Simulation summary

PW6B95-D3(BJ)//ωB97X-D3(BJ) run on gas-phase reaction HN(CH3)2 + Si(NH2)4 → NH3 + Si(NH2)3(N(CH3)2), second reactant: a molecular model of an amino group; surface modeled: silicon nitride (remark: not checked against measurements; part of the path wasn't followed, so the barrier may be higher) finished: H(TS) − H(separated reactants) at 298 K on the singlet (S = 0) surface = 103.3 kJ/mol
CCSD(T)//ωB97X-D3(BJ) run on bimolecular gas-phase insertion step SiCl2 + BCl3 → BCl2SiCl3 (remark: the same calculation in ωB97M-V missed its lab check on activation energies) finished: H(TS) − H(separated reactants) at 298 K on the singlet (S = 0) surface = 9.2 kJ/mol
ωB97M-V//PBE0-D3(BJ) run on gas-phase reaction Zr(OiPr)4 + NH3 → Zr(NH2)(OiPr)3 + iPrOH (remark: not checked against measurements; the saddle lies below the separated products; the barrier from the reactants' complex may be much higher) finished: one-step activation enthalpy at 298 K relative to the separated reactants = 37.3 kJ/mol, single-step activation free energy from separated reactants at 298 K and 1 bar = 92 kJ/mol, single-step activation free energy from separated reactants at 500 K and 1 bar = 129 kJ/mol, single-step activation free energy from separated reactants at 700 K and 1 bar = 165 kJ/mol
CCSD(T)//PBE0-D3(BJ) run on gas-phase reaction MoHCl4 → MoCl3 + HCl (remark: not checked against measurements; the program warned about an electronic state; the products need a change of spin) finished: enthalpy of activation at 298 K (one step) = 110.3 kJ/mol
ωB97M-V//ωB97X-D3(BJ) run on gas-phase reaction in which the acetylacetonate complex Ir(acac)(CO) oxidatively adds CH3OH to afford IrH(CH3O)(acac)(CO), acac: acetylacetonate (remark: this method missed its lab check on activation energies) finished: H(TS) − H(separated reactants) at 298 K on the singlet (S = 0) surface = -48.1 kJ/mol
CCSD(T)//PBE0-D3(BJ) run on the gas-phase reaction SiH3(NHMe) → SiH2 + MeNH2 (remark: not checked against measurements) finished: enthalpy of activation at 298 K (one step) = 289.6 kJ/mol
CCSD(T)//ωB97X-D3(BJ) run on the gas-phase silylation SiH(CH3)3 + Si2H6 → CH3Si(CH3)2SiH3 + SiH4 (remark: not checked against measurements) finished: H(TS) − H(separated reactants) at 298 K on the singlet (S = 0) surface = 275.0 kJ/mol
rev-vdW-DF2//ωB97M-V run on gas-phase reaction CH3F → CHF + H2 (remark: the same calculation in ωB97M-V missed its lab check on main-group barriers; the saddle lies below the separated products) finished: activation enthalpy at 298 K (one step) = 378.0 kJ/mol
PW6B95-D3(BJ)//ωB97X-D3(BJ) run on gas-phase reaction HfI4 + SiH3NHSiH3 → Hf(N(SiH3)2)I3 + HI, second reactant: a molecular model of an imide bridge; surface modeled: silicon nitride (remark: not checked against measurements; another of the model's groups binds in the highest saddle, which may lie too low) finished: H(TS) − H(separated reactants) at 298 K on the singlet (S = 0) surface = 50.2 kJ/mol
ωB97M-V//PBE0-D3(BJ) run on gas-phase reaction WO2Br2 + H2 → WO2HBr + HBr (remark: not checked against measurements) finished: one-step activation enthalpy at 298 K relative to the separated reactants = 147.8 kJ/mol, single-step activation free energy from separated reactants at 298 K and 1 bar = 180 kJ/mol, single-step activation free energy from separated reactants at 500 K and 1 bar = 203 kJ/mol, single-step activation free energy from separated reactants at 700 K and 1 bar = 227 kJ/mol
PBE0-D3(BJ)//ωB97X-D3(BJ) run on gas-phase abstraction Rh(acac)(cod) + OH → Rh(cyclo[CH2CH2CHCHCH2CHCHCH])(acac) + H2O, acac: acetylacetonate, cod: 1,5-cyclooctadiene (remark: the same calculation in ωB97M-V missed its lab check on activation energies) finished: 298 K activation enthalpy for the doublet channel measured from the separated-reactant asymptote = -32.8 kJ/mol
ωB97M-V//PBE0-D3(BJ) run on gas-phase reaction GaBr3 + HF → GaFBr2 + HBr (remark: not checked against measurements; the saddle lies below the separated products; the barrier from the reactants' complex may be much higher) finished: one-step activation enthalpy at 298 K relative to the separated reactants = 20.3 kJ/mol, single-step activation free energy from separated reactants at 298 K and 1 bar = 60 kJ/mol, single-step activation free energy from separated reactants at 500 K and 1 bar = 88 kJ/mol, single-step activation free energy from separated reactants at 700 K and 1 bar = 115 kJ/mol
PBE0-D3(BJ) run on gas-phase reaction Mg(OtBu)2 → Mg(OH)(OtBu) + Me2C=CH2 (remark: not checked against measurements) finished: enthalpy of activation at 298 K (one step) = 255.1 kJ/mol, entropy change from reactants to transition state at 298 K and 1 bar, one step = 21 J/(mol K)
PBE0-D3(BJ) run on the gas-phase reaction TiCp2Me2 + NH3 → TiCp2Me(NH2) + CH4 (remark: not checked against measurements; the barrier from the reactants' complex may be much higher) finished: one-step activation enthalpy at 298 K relative to the separated reactants = 123.8 kJ/mol, activation entropy ΔS‡ at 298 K and 1 bar, elementary step, referenced to the isolated reactants = -161 J/(mol K)
PBE0-D3(BJ) run on gas-phase reaction MoCl4 + H2 → MoHCl3 + HCl (remark: not checked against measurements; oxidative addition wasn't searched) finished: one-step activation enthalpy at 298 K relative to the separated reactants = 116.3 kJ/mol, activation entropy ΔS‡ at 298 K and 1 bar, elementary step, referenced to the isolated reactants = -103 J/(mol K)
PBE0-D3(BJ) run on gas-phase reaction SnH3(hmds) → SnH2 + SiMe3(NHSiMe3), hmds: bis(trimethylsilyl)amido (remark: not checked against measurements) finished: enthalpy of activation at 298 K (one step) = 186.2 kJ/mol, entropy change from reactants to transition state at 298 K and 1 bar, one step = -3 J/(mol K)
ωB97M(2)//PBE0-D3(BJ) run on the gas-phase reaction SiH2(NMe2)2 → SiH(NMe2) + HNMe2 (remark: not checked against measurements) finished: enthalpy of activation at 298 K (one step) = 285.0 kJ/mol
ωB97M(2)//PBE0-D3(BJ) run on gas-phase reaction Al(N(CH3)2)2Cp → Al(CH3NCH2)Cp + HN(CH3)2 (remark: the same calculation in ωB97M-V missed its lab check on main-group barriers; the saddle lies below the separated products) finished: activation enthalpy at 298 K (one step) = 216.3 kJ/mol
r2SCAN-D4//ωB97X-D3(BJ) run on gas-phase reaction Mo(cyclo[CH2CHCHCHCHCHCH])(CO)2 + Si(OH)2(OSiH3)2 → MoH(cyclo[CH2CHCHCHCHCHCH])(OSi(OH)(OSiH3)2)(CO)2, second reactant: a molecular model of a geminal silanol; surface modeled: silica (remark: not checked against measurements) finished: H(TS) − H(separated reactants) at 298 K on the singlet (S = 0) surface = -28.1 kJ/mol
PBE0-D3(BJ)//ωB97X-D3(BJ) run on silyl-transfer reaction HfCl4 + SiH4 → Hf(SiH3)Cl3 + HCl in the gas phase (remark: not checked against measurements; the saddle lies below the separated products) finished: H(TS) − H(separated reactants) at 298 K on the singlet (S = 0) surface = 179.0 kJ/mol
r2SCAN-D4//PBE0-D3(BJ) run on the gas-phase reaction Al(dmap)Cl2 → AlHCl2 + CH3N(CH3)CH2C(CH3)O, dmap: 1-dimethylamino-2-propoxide (remark: the same calculation in ωB97M-V missed its lab check on main-group barriers; the saddle lies below the separated products) finished: activation enthalpy at 298 K (one step) = 231.6 kJ/mol
CCSD(T)//PBE0-D3(BJ) run on the gas-phase reaction SiMe3(OEt) + H2O → SiMe3(OH) + EtOH (remark: not checked against measurements; the barrier from the reactants' complex may be much higher) finished: one-step activation enthalpy at 298 K relative to the separated reactants = 125.5 kJ/mol
optB88-vdW//PBE0-D3(BJ) run on the gas-phase reaction CH2C(OH)CHCO → CH2CCCO + H2O (remark: the same calculation in ωB97M-V missed its lab check on main-group barriers) finished: activation enthalpy at 298 K (one step) = 233.4 kJ/mol
r2SCAN-D4//ωB97X-D3(BJ) run on the gas-phase reaction CH3CH2OH + Si(NH2)(OSiH3)3 → NH3 + Si(OSiH3)3(OCH2CH3), second reactant: a molecular model of an amino group on oxide; surface modeled: silicon oxynitride (remark: not checked against measurements) finished: H(TS) − H(separated reactants) at 298 K on the singlet (S = 0) surface = 46.0 kJ/mol
ωB97M-V//PBE0-D3(BJ) run on gas-phase reaction AsH2(tBu) → AsH + isobutane (remark: not checked against measurements; the products need a change of spin) finished: enthalpy of activation at 298 K (one step) = 200.7 kJ/mol, one-step free-energy barrier, ΔG‡, at T = 298 K and p = 1 bar = 199 kJ/mol, one-step free-energy barrier, ΔG‡, at T = 500 K and p = 1 bar = 199 kJ/mol, one-step free-energy barrier, ΔG‡, at T = 700 K and p = 1 bar = 199 kJ/mol
ωB97M-V//PBE0-D3(BJ) run on the gas-phase reaction SiH3(NEt2) + NH3 → SiH3(NH2) + HNEt2 (remark: not checked against measurements; the barrier from the reactants' complex may be much higher) finished: one-step activation enthalpy at 298 K relative to the separated reactants = 105.4 kJ/mol, single-step activation free energy from separated reactants at 298 K and 1 bar = 157 kJ/mol, single-step activation free energy from separated reactants at 500 K and 1 bar = 192 kJ/mol, single-step activation free energy from separated reactants at 700 K and 1 bar = 226 kJ/mol
PBE0-D3(BJ) run on gas-phase reaction Mo(MeCp)(CO)2(NO) + H2 → MoH(CO)2(NO) + MeCpH (remark: not checked against measurements; the saddle lies below the separated products; oxidative addition wasn't searched) finished: one-step activation enthalpy at 298 K relative to the separated reactants = 217.4 kJ/mol, activation entropy ΔS‡ at 298 K and 1 bar, elementary step, referenced to the isolated reactants = -105 J/(mol K)
ωB97M(2)//PBE0-D3(BJ) run on gas-phase reaction GeH3(NHtBu) → GeH2 + tBuNH2 (remark: not checked against measurements) finished: enthalpy of activation at 298 K (one step) = 229.7 kJ/mol
PW6B95-D3(BJ)//ωB97X-D3(BJ) run on gas-phase silylation SiHCl3 + SiHCl3 → SiHCl2SiCl3 + HCl (remark: not checked against measurements) finished: H(TS) − H(separated reactants) at 298 K on the singlet (S = 0) surface = 261.8 kJ/mol
PBE0-D3(BJ) run on gas-phase reaction Ge(OEt)4 + HF → GeF(OEt)3 + EtOH (remark: not checked against measurements; the barrier from the reactants' complex may be much higher) finished: one-step activation enthalpy at 298 K relative to the separated reactants = 21.1 kJ/mol, activation entropy ΔS‡ at 298 K and 1 bar, elementary step, referenced to the isolated reactants = -144 J/(mol K)
PW6B95-D3(BJ)//ωB97X-D3(BJ) run on reaction of MoO2Cl2 with HI to form MoO2ClI and HCl in the gas phase (remark: the same calculation in ωB97M-V missed its lab check on activation energies) finished: H(TS) − H(separated reactants) at 298 K on the singlet (S = 0) surface = 53.6 kJ/mol
PBE0-D3(BJ)//ωB97X-D3(BJ) run on gas-phase reaction Ru(tmm)(CO)2 + SiH3NHSiH3 → RuH(N(SiH3)2)(tmm)(CO)2, second reactant: a molecular model of an imide bridge; surface modeled: silicon nitride; tmm: trimethylenemethane (remark: not checked against measurements; the saddle lies below the product) finished: H(TS) − H(separated reactants) at 298 K on the singlet (S = 0) surface = 62.2 kJ/mol